When the etch step (*Si)2SiCl2 + HCl(g) → (*Si)SiCl3 + *SiH (HCl breaking the Si-Si back bond; once the site has reacted with 1 Cl2) on Si(100)(2×1)-Cl, one Cl atop each dimer atom (simulation cell with a 1.18 nm² cross-section parallel to the surface) is calculated with transition-state theory on HSE06-D3(BJ)//r2SCAN+rVV10 with a ωB97M-V cluster correction (remark: r2SCAN+rVV10 missed its lab check on barriers; includes the strain of a crowded layer), the log10 of the reaction rate per free site (s⁻¹) from the gas at 1 Torr and 25 °C is -25.4, the log10 of the reaction rate per free site (s⁻¹) from the gas at 1 Torr and 250 °C is -13.4, the log10 of the reaction rate per free site (s⁻¹) from the gas at 1 Torr and 600 °C is -6.9, the common logarithm of the elementary-step rate constant in s⁻¹ at 25 °C, referenced to the adsorbed state is -19.1 and the common logarithm of the elementary-step rate constant in s⁻¹ at 250 °C, referenced to the adsorbed state is -6.3.
When the etch step (*CH2)SiF2(CH3) + HF(g) → *CH3 + SiF3(CH3)(g) (HF breaking the last Si-C back bond) on α-cristobalite SiO2(101) with 4.9 single silanols per nm² (1.63 nm² cell) is calculated with transition-state theory on RPBE//r2SCAN+rVV10 (remark: r2SCAN+rVV10 missed its lab check on barriers), the log10 of the reaction rate per free site in s⁻¹ from the gas phase at 1 Torr and 25 °C is -24.4, the log10 of the reaction rate per free site in s⁻¹ from the gas phase at 1 Torr and 250 °C is -12.8, the log10 of the reaction rate per free site in s⁻¹ from the gas phase at 1 Torr and 600 °C is -6.5, the decadic logarithm of the barrier-crossing rate constant in s⁻¹ from the adsorbed state at 25 °C is -19.1, the decadic logarithm of the barrier-crossing rate constant in s⁻¹ from the adsorbed state at 250 °C is -5.6 and the decadic logarithm of the barrier-crossing rate constant in s⁻¹ from the adsorbed state at 600 °C is 1.7.